Calculated properties

Within ωB97M-V//PBE0-D3(BJ), gaseous Mn(nacnac)2 (nacnac: N,N'-dimethyl-2,4-pentanediiminato) is found to have an energy of the quartet relative to the sextet of 85.1 kJ/mol.
Within ωB97M(2)//PBE0-D3(BJ), gaseous Fe(dmap)3 (dmap: 1-dimethylamino-2-propoxo) is found to have an energy of the quartet relative to the sextet of 20.0 kJ/mol.
gaseous Mn(dmamp)2 (dmamp: 1-dimethylamino-2-methyl-2-propoxo) was studied in ωB97M(2)//PBE0-D3(BJ), where its energy of the quartet relative to the sextet equals 35.7 kJ/mol.
gaseous Mn(thd)2 (thd: 2,2,6,6-tetramethyl-3,5-heptanedionato) was studied in r²SCAN-D4//PBE0-D3(BJ), where its energy of the quartet relative to the sextet equals 34.3 kJ/mol.
Within r²SCAN-D4//PBE0-D3(BJ), gaseous Fe(OAc)3 is found to have an energy of the quartet relative to the sextet of 74.9 kJ/mol and an energy of the doublet relative to the sextet of 46.8 kJ/mol.
Within r²SCAN-D4//PBE0-D3(BJ), gaseous ReF2 is found to have an energy of the quartet relative to the sextet of 46.6 kJ/mol and an energy of the broken-symmetry doublet relative to the sextet of 57.3 kJ/mol.